Simulation summary

| Formula | Space group | Theory | Compression modulus [GPa] |
|---|---|---|---|
| CdAgCuSiSe₂Te₂ | P1 | MACE-MPA-0 (machine-learned potential) | 44 |
| Al₂Hf₄CB | P3̄m1 | DFT-PBEsol | 126 |